First-principles data

CsRbHCl (#160)
functional: r²SCAN
remark: doubtful
hole effective mass (harmonic mean over directions): 6.661 m_0

W4MoS6Te4 (Cm), sheet, 1 layer
functional: rVV10
remark: doubtful
hole effective mass (harmonic mean over directions): 0.580 m_0

Ac4Cu4O4SeS3 (#107)
functional: GGA-PBEsol
hole effective mass (harmonic mean over directions): 0.630 m_0

titanite-type CaAlSiO4F
functional: r²SCAN
hole effective mass (harmonic mean over directions): 2.844 m_0
G_VRH: 82.75 GPa
Hill-averaged Young's modulus: 207.4 GPa
Voigt-Reuss-Hill Poisson ratio ν_VRH: 0.253
polycrystalline longitudinal sound velocity: 8.537 km s⁻¹
vt (polycrystal): 4.907 km s⁻¹

manganese nickel oxide (Mn2NiO8) (#147)
functional: MS-B86bl
hole effective mass (harmonic mean over directions): 1.526 m_0
maximum site-projected spin moment: 1.417 Bohr magnetons

rubidium potassium bromide (RbK2Br3) (#164)
functional: GGA-PBEsol
hole effective mass (harmonic mean over directions): 1.283 m_0

antifluorite Mg2C
functional: WC
hole effective mass (harmonic mean over directions): 0.339 m_0
G_VRH: 82.73 GPa
Hill-averaged Young's modulus: 192.2 GPa
C11: 284.3 GPa
C12: -0.30 GPa
C44: 56.62 GPa

CaMgTe2Mo2O12 (P-4)
functional: r2SCAN+rVV10
hole effective mass (harmonic mean over directions): 2.706 m_0
median photon energy hν for optical transitions: 7.317 eV
ΔH_mix relative to MgTeMoO6 (P21212) and CaTeMoO6 (P21212): -2.028 meV per atom